Computed values

Fe₂Ni₃Pd₂Ru (space group Pmm2), +1.5% biaxial strain in the (010) plane by LAK -> magnetic moment 1.39 μB/atom